| crystal | space group | case | method | remark | result |
|---|---|---|---|---|---|
| RuCaO3 | Pnma, no. 62 | - | PBEsol | - | enthalpy of formation -1.94 eV atom⁻¹ |
| Ga2ScY2 | P4/mbm, no. 127 | Y-site Lu, substitution level 1/12 | PBEsol | - | cell length a 7.383 Å; c-axis lattice parameter 4.204 Å; ⟨d⟩ from the doped site to its 6 NNs 3.017 Å; ΔV_atom/V_atom -0.481 % |
| TiHfN2 | R-3m, no. 166 | neutral antisite Hf on the Ti sublattice, vs. pure elements, 28 atoms/cell | HSE06 | doubtful: it includes the strain energy of another functional's geometry | formation enthalpy 0.04 eV |
| ZnPd3La2Ge4 | P-4m2, no. 115 | neutral Pd vacancy defect (4-fold site), supercell of 30 atoms | HSE06 | - | DOS within ~0.4 eV of EF 0.334 states/eV per atom |
| RhSbSe4 | C2/m, no. 12 | ultrathin sheet, 3-layer-thick film | PET-MAD-S 1.6+D3(BJ) (machine-learned potential) | - | cleaving energy 0.40 J/m² |
| BaTiO3 | C2221 | Mo substituting for Ti (site 1 of 2), 1 in 6 | r2SCAN | - | cell length a 5.749 Å; b lattice parameter 9.959 Å; c-axis lattice parameter 13.99 Å; ⟨d⟩ from the doped site to its 6 NNs 2.014 Å; ΔV_atom/V_atom 0.274 % |
| CoRuMgSi | F-43m, no. 216 | neutral antisite Co on the Ru sublattice, vs. pure elements, 32 atoms/cell | SOGGA | - | formation enthalpy -0.12 eV |
| Mg2OS | I-42d, no. 122 | - | r2SCAN | - | Hill shear modulus 31.11 GPa; Young's modulus (Voigt–Reuss–Hill average) 83.49 GPa; elastic stiffness coefficient c11 118.2 GPa; elastic stiffness coefficient c12 76.29 GPa; elastic stiffness coefficient c13 79.20 GPa; elastic stiffness coefficient c33 93.73 GPa |